First-principles data

Q: What does r2SCAN+rVV10 give for cubic TiRu(100)/cubic BaTe(100) (remark: this method failed a lab check: work of separation)?
A: The work of separation is 1.54 J/m².

Task: estimate the r2SCAN+rVV10 result for trigonal ZrTe₂(0001)/tetragonal RbAlF₄(001) (remark: this method failed a lab check: work of separation).
Answer: work of separation 0.142 J/m²

Q: What does r2SCAN+rVV10 give for monoclinic HfZrO₄(102) [ferroelectric hafnia (210)]/monoclinic YTaO₄(001), lattice match 2?
A: The work of separation is 1.89 J/m², the shortest distance across is 2.12 Å and the interface dipole is -0.279 eV.

Task: estimate the r2SCAN+rVV10 result for hexagonal C(0001)/monoclinic CaTiSiO₅(100) (remark: this method failed a lab check: work of separation).
Answer: work of separation 0.339 J/m²

Task: estimate the r2SCAN result for NiTi on amorphous SiO2 (remark: a learned potential made the glass).
Answer: effective work function 3.86 eV, work function of the parted electrode 3.66 eV and unrelaxed work of separation 2.24 J/m²

Task: estimate the r2SCAN+rVV10 result for cubic ScAl₃(110)/hexagonal YCuO₂(112̄2), lattice match 2 (remark: this method failed a lab check: work of separation).
Answer: work of separation 2.02 J/m²

Task: estimate the r2SCAN+rVV10 result for P63/mmc Be(0001) on Fm-3m HfN(100), fit 2.
Answer: work of separation 2.68 J/m², shortest distance across 1.82 Å and contact potential 3.27 eV

Task: estimate the r2SCAN+rVV10 with HSE06 band edges result for P21/c La2SiO5(010) on P42/mnm SnO2(100).
Answer: valence offset (film less substrate) 1.03 eV and conduction offset (film less substrate) 4.42 eV

Task: estimate the r2SCAN+rVV10 result for SnO₂(101) with an Ag(001) overlayer.
Answer: spacing 1.98 Å

Task: estimate the r2SCAN+rVV10 with HSE06 band edges result for tetragonal Cu₂ZnSnS₄(001) with a cubic TbN(100) overlayer (remark: 4f levels left out).
Answer: valence offset (film less substrate) 0.489 eV and conduction offset (film less substrate) -0.111 eV

Task: estimate the r2SCAN+rVV10 result for I41/a SrMoO4(101) on Fd-3m Ge(111), fit 3.
Answer: work of separation 0.533 J/m², shortest distance across 2.00 Å and interface dipole -2.22 eV

Task: estimate the r2SCAN+rVV10 result for cubic YZn(100)/rhombohedral LiCoO₂(101̄4) (remark: this method failed a lab check: work of separation).
Answer: work of separation 3.12 J/m²

Task: estimate the r2SCAN+rVV10 result for cubic ScNi₂(110)/tetragonal AlGaAs₂(100) [zincblende (110)].
Answer: shortest distance across 2.28 Å and interface dipole -0.386 eV

Q: What does r2SCAN+rVV10 with HSE06 band edges give for tetragonal BaWO₄(001) with an orthorhombic Au₂O₃(110) overlayer?
A: The valence offset (film less substrate) is 1.20 eV and the conduction offset (film less substrate) is -2.52 eV.

Q: What does r2SCAN+rVV10 give for monoclinic NbSb₂(101̄)/hexagonal Cr₂AlC(0001)?
A: The work of separation is 2.76 J/m², the shortest distance across is 2.47 Å and the contact potential is 0.185 eV.

Task: estimate the r2SCAN+rVV10 result for rhombohedral Sb(0001)/cubic NiAl(110).
Answer: work of separation 1.03 J/m², shortest distance across 2.46 Å and contact potential -0.627 eV